PET-OMAD-S (machine-learned potential) predicts that YLaO3 (No. 156) (remark: without LO-TO splitting) has a top zone-centre optical mode of 444 cm^-1. GGA-PBEsol gives α-Sn (Fd-3m) (+2.4% biaxial strain in the (111) plane) a near-Fermi-level density of states (DOS, window half-width ≈ 0.2 eV) of 0.096 states/eV per atom, a strain energy per atom of 9.487 meV atom⁻¹ and an average in-plane normal stress (+ tensile, − compressive) of 1.840 GPa. PBE+SOC predicts that rock-salt KBr has an average electron effective mass of 0.38 m₀. In experiments on it, the electron mass is 0.7 m_e (polaron, cyclotron resonance). GGA-PBEsol gives AuSc (No. 166) a lattice constant a of 4.747 angstrom, a c of 5.815 angstrom, a mass density of 10.62 g/cm³, an average distance from each atom to its closest neighbor of 2.907 angstrom and an Au–neighbour distance averaged over the 8 closest atoms of 2.907 angstrom.